First-principles data

With transition-state theory on HSE06-D3(BJ)//r2SCAN+rVV10, we obtain for HfCl4 adsorbed on a full inhibitor layer of butyltrihydroxysilane (bound by Si(nBu)(OH)3 + H* → SiC4H11O2* + H2O; 2.8 per nm²), less one molecule per cell, on a-SiO2 (4.1 OH/nm²) (1.45 nm² cell) (remark: not checked against measurements; one patch of a glass that a learned potential made; the slab has a lower form; with estimated vibrations) an activation energy for molecular desorption from the Arrhenius equation at 250 °C of 1.79 eV, a common logarithm of k_des in s⁻¹ for the molecularly adsorbed species leaving intact at 150 °C of -2.8, a common logarithm of k_des in s⁻¹ for the molecularly adsorbed species leaving intact at 250 °C of 1.2 and a common logarithm of k_des in s⁻¹ for the molecularly adsorbed species leaving intact at 350 °C of 4.0.